Computed values

ωB97M-V/C-PCM//B3LYP-D4 run on aqueous cleavage of the B-O bond of B(OH)2-OSi(OH)3 (a cluster model of borosilicate glass) by water (helped by ethylenediamine), 3 added explicit waters, c(etchant) = 1 mol/L, along the associative path (remark: this method missed its lab check) finished: ΔG of the reactant complex vs. separated reactants (25 °C) = 2.0 kJ mol⁻¹, ΔG‡(TS1) vs. separated reactants (B–O formation, 25 °C) = 36.3 kJ mol⁻¹, ΔG of the first intermediate (adduct) vs. separated reactants at 25 °C = 36.8 kJ mol⁻¹, Gibbs free energy of the second intermediate (adduct) relative to the separated reactants at 25 °C = -17.8 kJ mol⁻¹, free energy of the third transition state (B-O bond breaking) with respect to the isolated reactants at 25 °C = 32.2 kJ mol⁻¹, Gibbs free energy change from the separated reactants to the product complex at 25 °C = -2.3 kJ mol⁻¹
r2SCAN-D4/SMD//B3LYP-D4 run on reaction of the OH⁻ anion with Si(OH)3–OSi(OH)3 (model compound for SiO2) that cleaves the Si–O linkage in water, 3 added explicit waters, c(etchant) = 1 mol/L, along the associative path (remark: this method missed its lab check) finished: ΔG of the reactant complex vs. separated reactants (25 °C) = -37.5 kJ mol⁻¹, first transition-state free energy with respect to infinitely separated reactants (silicon–oxygen bond formation and hydrogen transfer, 25 °C) = 7.1 kJ mol⁻¹, Gibbs energy of the addition intermediate at 25 °C measured from the isolated reactants = -5.0 kJ mol⁻¹, relative free energy of TS2 at 25 °C (Si-O cleavage, separated reactants taken as zero) = 13.4 kJ mol⁻¹, Gibbs free energy change from the separated reactants to the product complex at 25 °C = -27.4 kJ mol⁻¹
ωB97M-V/SMD//B3LYP-D4 run on the aqueous cleavage of the Si-O bond of SiF3-OSiF3 (a cluster model of SiO2) by water, 3 further explicit waters, in pure water, associative path (remark: this method missed its lab check) finished: ΔG of the reactant complex vs. separated reactants (25 °C) = 15.2 kJ mol⁻¹, ΔG‡(TS1) vs. separated reactants (Si–O formation, 25 °C) = 18.7 kJ mol⁻¹, ΔG of the first intermediate (adduct) vs. separated reactants at 25 °C = -7.4 kJ mol⁻¹, Gibbs free energy of the second intermediate (adduct) relative to the separated reactants at 25 °C = -7.3 kJ mol⁻¹, Gibbs energy of the third activated complex (breaking of the Si-O bond and transfer of H) minus that of the separated reactants at 25 °C = 14.3 kJ mol⁻¹, Gibbs free energy change from the separated reactants to the product complex at 25 °C = 0.4 kJ mol⁻¹
LC-ωPBE-D3(BJ)/SMD//B3LYP-D4 run on aqueous cleavage of the Si-O bond of Si(CH3)(OH)2-OSiH3 (a cluster model of a low-k organosilicate) by NH2OH (by its O), 3 added explicit waters, c(etchant) = 1 mol/L, along the associative path (remark: this method missed its lab check) finished: ΔG of the reactant complex vs. separated reactants (25 °C) = 19.5 kJ mol⁻¹, ΔG‡(TS1) vs. separated reactants (Si–O formation, 25 °C) = 53.8 kJ mol⁻¹, Gibbs energy of the addition intermediate at 25 °C measured from the isolated reactants = 51.7 kJ mol⁻¹, relative free energy of TS2 at 25 °C (Si-O cleavage, separated reactants taken as zero) = 100.3 kJ mol⁻¹, Gibbs free energy change from the separated reactants to the product complex at 25 °C = 42.4 kJ mol⁻¹
PBE0-D3(BJ)/SMD//B3LYP-D4 run on aqueous oxidation of the Si-C bond of Si(OH)3-CH2SiH3 (a cluster model of SiC or SiCO) by H2SO5, 3 extra explicit H2O, preassociated etchant at 1 mol/L, multistep oxidation (remark: this method missed its lab check) finished: ΔG of the reactant complex vs. separated reactants (25 °C) = 5.7 kJ mol⁻¹, free energy of TS1 with respect to the isolated reactants at 25 °C (Si–O formation with 2 H transfers) = 63.8 kJ mol⁻¹, Gibbs energy of the addition intermediate at 25 °C measured from the isolated reactants = 57.6 kJ mol⁻¹, Gibbs energy of the second transition state relative to the separated reactants (C-O forms, Si-C breaks, O-O breaks and H transfer, 25 °C) = 126.4 kJ/mol, Gibbs free energy change from the separated reactants to the product complex at 25 °C = -308.3 kJ mol⁻¹
PBE0-D3(BJ)/SMD//B3LYP-D4 run on Ge–H bond breaking by F⁻ attack on GeH(SiH3)(OH)-H in water (cluster model for SiGe), 3 added explicit waters, c(etchant) = 1 mol/L, along the associative path (remark: this method missed its lab check) finished: ΔG of the reactant complex vs. separated reactants (25 °C) = 23.6 kJ mol⁻¹, ΔG of the first intermediate (adduct) vs. separated reactants at 25 °C = 47.6 kJ mol⁻¹, free energy of intermediate 2, with the bond cleaved and a new group on the centre, relative to the isolated reactants at 25 °C = 136.0 kJ mol⁻¹, ΔG(TS3, H transfer) vs. separated reactants at 25 °C = 134.3 kJ mol⁻¹, Gibbs free energy change from the separated reactants to the product complex at 25 °C = 38.0 kJ mol⁻¹
PBE0-D3(BJ)/SMD//B3LYP-D4 run on the aqueous cleavage of the Si-Cl bond of SiH2(SiH3)-Cl (a cluster model of silicon after a halogen's etch) by water (helped by HF), 3 further explicit waters, etchant at 1 mol/L, associative path (remark: this method missed its lab check) finished: ΔG of the reactant complex vs. separated reactants (25 °C) = 29.3 kJ mol⁻¹, Gibbs energy of the addition intermediate at 25 °C measured from the isolated reactants = 24.3 kJ mol⁻¹, ΔG‡ of the second TS (Si–Cl scission with H transfer, 25 °C) measured from the separated reactants = 28.7 kJ mol⁻¹, Gibbs free energy change from the separated reactants to the product complex at 25 °C = 6.9 kJ mol⁻¹
r2SCAN-D4/SMD//B3LYP-D4 run on V–O hydrolysis (cluster: VO(OH)2-OVO(OH)2, model for: V2O5, reagent and solvent: water), extra explicit H2O: 3, medium: pure water, reaction: hydrolysis (remark: this method missed its lab check; includes the metal's uptake of water; the metal may hold too few waters; forms with a further bridge, which can be much lower, were left out) finished: ΔG of the reactant complex vs. separated reactants (25 °C) = 8.8 kJ mol⁻¹, free energy barrier to V–O bond breaking measured from the isolated reactants at 25 °C = 60.2 kJ mol⁻¹, Gibbs free energy change from the separated reactants to the product complex at 25 °C = 24.7 kJ mol⁻¹
LC-ωPBE-D3(BJ)/SMD//B3LYP-D4 run on aqueous Ga(OH)2(H2O)-OGa(OH)2(H2O) + NH3 reaction (Ga–O cleavage, Ga2O3 cluster model), with 3 extra explicit water molecules and 1 M etchant, route where the new group first attaches to the metal (remark: this method missed its lab check; includes the metal's uptake of water; the metal may hold too few waters; forms with a further bridge, which can be much lower, were left out) finished: ΔG of the reactant complex vs. separated reactants (25 °C) = -19.9 kJ mol⁻¹, ΔG‡(TS1) vs. separated reactants (Ga–N formation, 25 °C) = 20.6 kJ mol⁻¹, relative free energy of the pre-cleavage intermediate carrying a new non-aqua ligand on the metal (25 °C, sum of isolated reactants set to zero) = -13.5 kJ mol⁻¹, relative free energy of TS2 at 25 °C (Ga-O cleavage, separated reactants taken as zero) = 15.1 kJ mol⁻¹, Gibbs free energy change from the separated reactants to the product complex at 25 °C = -3.8 kJ mol⁻¹
DLPNO-CCSD(T)/CBS//B3LYP-D4 plus ωB97M-V/SMD solvation run on wet-etch step in which aqueous HF2⁻ breaks the Si-H bond in silicon native oxide (modeled as the cluster Si(OSiH3)3-H), 3 added explicit waters, c(etchant) = 1 mol/L, along the associative path (remark: this method missed its lab check) finished: ΔG of the reactant complex vs. separated reactants (25 °C) = 40.8 kJ mol⁻¹, Gibbs energy of the first transition state relative to the separated reactants (Si-F forms and Si-O forms, 25 °C) = 90.0 kJ/mol, ΔG of the first intermediate (adduct) vs. separated reactants at 25 °C = 80.9 kJ mol⁻¹, Gibbs free energy of the second intermediate (adduct) relative to the separated reactants at 25 °C = 41.2 kJ mol⁻¹, Gibbs energy of the third transition state relative to the separated reactants (Si-H breaks and H transfer, 25 °C) = 88.1 kJ/mol, Gibbs free energy change from the separated reactants to the product complex at 25 °C = -83.8 kJ mol⁻¹
ωB97M-V/C-PCM//B3LYP-D4 run on the aqueous cleavage of the Si-O bond of Si(NHSiH3)2(OH)-OSiH3 (a cluster model of silicon oxynitride) by OH⁻, 3 further explicit waters, etchant at 1 mol/L, associative path (remark: this method missed its lab check) finished: ΔG of the reactant complex vs. separated reactants (25 °C) = -1.8 kJ mol⁻¹, ΔG‡(TS1) vs. separated reactants (Si–O formation, 25 °C) = 34.2 kJ mol⁻¹, Gibbs energy of the addition intermediate at 25 °C measured from the isolated reactants = 1.0 kJ mol⁻¹, relative free energy of TS2 at 25 °C (Si-O cleavage, separated reactants taken as zero) = 31.1 kJ mol⁻¹, Gibbs free energy change from the separated reactants to the product complex at 25 °C = -9.9 kJ mol⁻¹
LC-ωPBE-D3(BJ)/SMD//B3LYP-D4 run on Si–O bond cleavage in SiF3-OSiH3 (a cluster model of SiO2) by aqueous F⁻ in the presence of NH4⁺, 1 M pre-complexed etchant, +3 explicit H2O, associative route (remark: this method missed its lab check) finished: ΔG of the reactant complex vs. separated reactants (25 °C) = 35.2 kJ mol⁻¹, ΔG of the first intermediate (adduct) vs. separated reactants at 25 °C = -24.7 kJ mol⁻¹, Gibbs energy at 25 °C of the second transition state, where the silicon–oxygen bond forms, referenced to infinitely separated reactants = -5.1 kJ mol⁻¹, Gibbs free energy of the second intermediate (adduct) relative to the separated reactants at 25 °C = -21.4 kJ mol⁻¹, Gibbs free energy change at 25 °C from the separated reactants to the third transition state (3 H transfers) = 6.7 kJ mol⁻¹, Gibbs energy of the third reaction intermediate (adduct) minus the summed Gibbs energies of the individual reactants at 25 °C = -1.0 kJ mol⁻¹
r2SCAN-D4/SMD//B3LYP-D4 run on aqueous Si(OH)2F-OSi(OH)3 + HF reaction (Si–O cleavage, SiO2 cluster model), 3 added explicit waters, c(etchant) = 1 mol/L, along the associative path (remark: this method missed its lab check) finished: ΔG of the reactant complex vs. separated reactants (25 °C) = -0.9 kJ mol⁻¹, ΔG‡(TS1) vs. separated reactants (Si–F formation, 25 °C) = 28.6 kJ mol⁻¹, ΔG of the first intermediate (adduct) vs. separated reactants at 25 °C = 7.9 kJ mol⁻¹, ΔG of TS2 vs. separated reactants (H transfer, 25 °C) = 25.3 kJ mol⁻¹, Gibbs free energy of the second intermediate (adduct) relative to the separated reactants at 25 °C = 26.4 kJ mol⁻¹, free energy of the third transition state (Si-O bond breaking) with respect to the isolated reactants at 25 °C = 33.8 kJ mol⁻¹
PBE0-D3(BJ)/SMD//B3LYP-D4 run on aqueous cleavage of the Si-O bond of SiF3-OSi(CH3)3 (a cluster model of a silylated oxide or low-k film) by water, 3 additional explicit water molecules, pure water, associative mechanism (remark: this method missed its lab check) finished: ΔG of the reactant complex vs. separated reactants (25 °C) = 25.8 kJ mol⁻¹, Gibbs energy of the first transition state relative to the separated reactants (2 Si-O bonds form, 25 °C) = 76.2 kJ/mol, ΔG of the first intermediate (adduct) vs. separated reactants at 25 °C = 37.9 kJ mol⁻¹, ΔG‡ of the second TS (Si–O scission with H transfer, 25 °C) measured from the separated reactants = 49.9 kJ mol⁻¹, Gibbs free energy of the second intermediate (adduct) relative to the separated reactants at 25 °C = 26.5 kJ mol⁻¹, ΔG(TS3, H transfer) vs. separated reactants at 25 °C = 28.8 kJ mol⁻¹
ωB97M-V/SMD//B3LYP-D4 run on the aqueous oxidation of the Ga-As bond of GaCl2(H2O)-AsH2 (a cluster model of GaAs) by H2O2, 3 further explicit waters, etchant at 1 mol/L, multistep oxidation (remark: this method missed its lab check; includes the metal's uptake of water; the metal may hold too few waters) finished: ΔG of the reactant complex vs. separated reactants (25 °C) = 12.3 kJ mol⁻¹, Gibbs energy of the intermediate relative to the separated reactants (with the bond whole and no new group other than water on the metal after the oxidant has split, 25 °C) = -268.7 kJ/mol, Gibbs free energy change from the separated reactants to the product complex at 25 °C = -310.0 kJ mol⁻¹
ωB97M-V/C-PCM//B3LYP-D4 run on aqueous oxidation of the Si-Si bond of Si(OH)F-Si on an edge of a ten-atom cage cut from silicon and capped with H, as on a (100) face (a cluster model of silicon) by peracetic acid, 3 extra explicit H2O, [etchant] = 1 M, multistep oxidation pathway (remark: this method missed its lab check) finished: ΔG of the reactant complex vs. separated reactants (25 °C) = 22.0 kJ mol⁻¹, first transition-state free energy with respect to infinitely separated reactants (silicon–oxygen bond formation and hydrogen transfer, 25 °C) = 50.3 kJ mol⁻¹, Gibbs energy of the addition intermediate at 25 °C measured from the isolated reactants = 54.0 kJ mol⁻¹, Gibbs free energy of TS2 (Si–O formation, Si–Si and O–O cleavage, H transfer) relative to the separated reactants at 25 °C = 88.3 kJ mol⁻¹, Gibbs free energy change from the separated reactants to the product complex at 25 °C = -504.4 kJ mol⁻¹
ωB97M-V/C-PCM//B3LYP-D4 run on the aqueous cleavage of the Si-O bond of Si(OSiH3)3-OH (a cluster model of SiO2) by H2F3⁻, 3 further explicit waters, etchant at 1 mol/L, associative path (remark: this method missed its lab check) finished: ΔG of the reactant complex vs. separated reactants (25 °C) = 33.2 kJ mol⁻¹, first transition-state free energy with respect to infinitely separated reactants (silicon–fluorine bond formation and hydrogen transfer, 25 °C) = 59.0 kJ mol⁻¹, Gibbs energy of the addition intermediate at 25 °C measured from the isolated reactants = 32.7 kJ mol⁻¹, relative free energy of TS2 at 25 °C (Si-O cleavage, separated reactants taken as zero) = 39.9 kJ mol⁻¹, Gibbs free energy change from the separated reactants to the product complex at 25 °C = 8.7 kJ mol⁻¹
ωB97M-V/SMD//B3LYP-D4 run on acid hydrolysis of the In–N bond in the InN cluster model In(OH)2(H2O)-NHIn(OH)2(H2O) by aqueous H3O⁺, hydrolytic pathway, 1 M etchant, 3 added explicit waters (remark: this method missed its lab check; includes the metal's uptake of water; the metal may hold too few waters; forms with a further bridge, which can be much lower, were left out) finished: ΔG of the reactant complex vs. separated reactants (25 °C) = -75.4 kJ mol⁻¹, Gibbs energy of the transition state relative to the separated reactants (In-N breaks and 2 H transfers, 25 °C) = 1.7 kJ/mol, Gibbs free energy change from the separated reactants to the product complex at 25 °C = -66.8 kJ mol⁻¹
ωB97M-V/SMD//B3LYP-D4 run on breaking of the Si–N bond by an aqueous F⁻ ion in a Si(OSiH3)2(OH)-NHSiH3 cluster representing silicon oxynitride, 3 added explicit waters, c(etchant) = 1 mol/L, along the associative path (remark: this method missed its lab check) finished: ΔG of the reactant complex vs. separated reactants (25 °C) = 22.6 kJ mol⁻¹, ΔG‡(TS1) vs. separated reactants (Si–F formation, 25 °C) = 34.9 kJ mol⁻¹, ΔG of the first intermediate (adduct) vs. separated reactants at 25 °C = 21.8 kJ mol⁻¹, ΔG of TS2 vs. separated reactants (H transfer, 25 °C) = 66.0 kJ mol⁻¹, Gibbs free energy of the second intermediate (adduct) relative to the separated reactants at 25 °C = 58.2 kJ mol⁻¹, ΔG(TS3, H transfer) vs. separated reactants at 25 °C = 59.2 kJ mol⁻¹
PBE0-D3(BJ)/SMD//B3LYP-D4 run on scission of the germanium–oxygen bond in Ge(OH)3-OSiH3 (a molecular model for the oxide of SiGe) by HCl in water, 1 M pre-complexed etchant, +3 explicit H2O, associative route (remark: this method missed its lab check) finished: ΔG of the reactant complex vs. separated reactants (25 °C) = 9.1 kJ mol⁻¹, ΔG‡(TS1) vs. separated reactants (Ge–Cl formation, 25 °C) = 28.5 kJ mol⁻¹, ΔG of the first intermediate (adduct) vs. separated reactants at 25 °C = 20.2 kJ mol⁻¹, free energy of the second transition state (2 hydrogen transfers) with respect to the isolated reactants at 25 °C = 29.3 kJ mol⁻¹, Gibbs free energy of the second intermediate (adduct) relative to the separated reactants at 25 °C = 31.9 kJ mol⁻¹, free energy of the third transition state (Ge-O bond breaking) with respect to the isolated reactants at 25 °C = 35.5 kJ mol⁻¹
PBE0-D3(BJ)/SMD//B3LYP-D4 run on Ge-N bond-breaking reaction in wet etching of an oxidized germanium nitride surface (modeled as the cluster Ge(OH)3-NH2) by aqueous HCl, 1 M pre-complexed etchant, +3 explicit H2O, associative route (remark: this method missed its lab check) finished: ΔG of the reactant complex vs. separated reactants (25 °C) = -33.6 kJ mol⁻¹, ΔG‡(TS1) vs. separated reactants (Ge–Cl formation, 25 °C) = -18.2 kJ mol⁻¹, Gibbs energy of the addition intermediate at 25 °C measured from the isolated reactants = -36.8 kJ mol⁻¹, relative free energy of TS2 at 25 °C (Ge-N cleavage, separated reactants taken as zero) = -2.7 kJ mol⁻¹, Gibbs free energy change from the separated reactants to the product complex at 25 °C = -45.0 kJ mol⁻¹
r2SCAN-D4/SMD//B3LYP-D4 run on H2PO4⁻-assisted hydrolysis of the Si–O bond in Si(OSiH3)F2-OSiH3 (SiO2 cluster model) in aqueous solution, 3 added explicit waters, c(etchant) = 1 mol/L, along the associative path (remark: this method missed its lab check) finished: ΔG of the reactant complex vs. separated reactants (25 °C) = 23.6 kJ mol⁻¹, ΔG‡(TS1) vs. separated reactants (Si–O formation, 25 °C) = 41.6 kJ mol⁻¹, ΔG of the first intermediate (adduct) vs. separated reactants at 25 °C = 15.0 kJ mol⁻¹, Gibbs free energy of the second intermediate (adduct) relative to the separated reactants at 25 °C = 11.0 kJ mol⁻¹, Gibbs energy of the third reaction intermediate (adduct) minus the summed Gibbs energies of the individual reactants at 25 °C = 31.5 kJ mol⁻¹, G(TS4) − G(separated reactants) for Si-O cleavage at 25 °C = 36.1 kJ mol⁻¹
DLPNO-CCSD(T)/CBS//B3LYP-D4 plus ωB97M-V/SMD solvation run on reaction of the OH⁻ anion with Si(GeH3)(OH)2–GeH3 (model compound for SiGe) that cleaves the Si–Ge linkage in water, 3 added explicit waters, c(etchant) = 1 mol/L, along the associative path (remark: this method missed its lab check) finished: ΔG of the reactant complex vs. separated reactants (25 °C) = -12.9 kJ mol⁻¹, ΔG‡(TS1) vs. separated reactants (Si–O formation, 25 °C) = 42.8 kJ mol⁻¹, ΔG of the first intermediate (adduct) vs. separated reactants at 25 °C = 0.8 kJ mol⁻¹, free energy of intermediate 2, with the bond cleaved and a new group on the centre, relative to the isolated reactants at 25 °C = -45.3 kJ mol⁻¹, ΔG(TS3, H transfer) vs. separated reactants at 25 °C = -23.1 kJ mol⁻¹, Gibbs free energy change from the separated reactants to the product complex at 25 °C = -107.3 kJ mol⁻¹
PBE0-D3(BJ)/SMD//B3LYP-D4 run on Y–O hydrolysis (cluster: YCl2(H2O)-OY(OH)2(H2O), model for: Y2O3, reagent and solvent: water), extra explicit H2O: 3, medium: pure water, reaction: hydrolysis (remark: this method missed its lab check; includes the metal's uptake of water; the metal may hold too few waters; forms with a further bridge, which can be much lower, were left out) finished: ΔG of the reactant complex vs. separated reactants (25 °C) = -74.2 kJ mol⁻¹, free energy barrier to Y–O bond breaking measured from the isolated reactants at 25 °C = -36.6 kJ mol⁻¹, Gibbs free energy change from the separated reactants to the product complex at 25 °C = -59.2 kJ mol⁻¹